Computed values

Within r²SCAN, the Ti-Pt-Bi compound Ti4Pt15Bi in R-3m is found to have a formation enthalpy of -0.76 eV/atom.